Computed values

At the r2SCAN molecular dynamics level, the recoil ejection of AlF from the surface of fluorinated α-Al2O3(0001), with 15.3 bridging F per nm² (kick along the outward normal to the group AlF as a whole with ligands that it shared with its neighbours, which has 3 Al-O, 2 Al-F and 1 F-Al bonds to the surface and whose Al lies 0.84 Å below the highest atom, 1.37 nm² cell at 0 K, one trajectory after a recoil of 7.416 eV) (remark: may be off, as the trajectory didn't conserve energy well) shows a kinetic energy of the AlF along the normal (at 9.66 fs) of 5.33 eV, a kinetic energy of the AlF along the normal (at 23.48 fs) of 2.95 eV, a kinetic energy of the AlF along the normal (at 39.44 fs) of 1.73 eV, a kinetic energy of the AlF along the normal (at 59.3 fs) of 1.70 eV, a kinetic energy of the AlF along the normal (at 77.01 fs) of 1.26 eV and a kinetic energy of the AlF along the normal (at 106.74 fs) of 0.32 eV.

At the PBE0-D3(BJ) on r2SCAN+rVV10 geometries level, the reaction Si-O + H2O → Si-OH + H-O of one molecule with one Si-O bond in glassy Zn₂SiO₄ (lowest found in a search over such bonds) (remark: the same calculation in r2SCAN+rVV10 missed its lab check on reaction energies; a learned potential made the glass; the search is unsure in glasses with a metal) shows a reaction energy (from the free gas and the empty glass, negative if favourable) of -1.97 eV.